First-principles data

Compound, Symmetry, System, Functional, Remark, Quadrupole coupling eQVzz/h of ⁹¹Zr [MHz], Net spin on the atom (in its Voronoi cell) [electrons]
monoclinic zirconia, "P2₁/c, monoclinic", "Ba_Zr center, charge -1, spin 1/2, about C1 symmetry, nucleus: Zr with 7 O at 1.99 to 2.36 Å, 2.29 Å from the atom with the most spin", PBEsol on HSE06 geometries, this charge is never the stable one, -44.6, -0.010